DFT results

compound	symmetry	case	theory	volume per atom [A^3/atom]
tetragonal RuCoNiSi6	#107	external pressure of 3 GPa	DFT-r2SCAN	13.2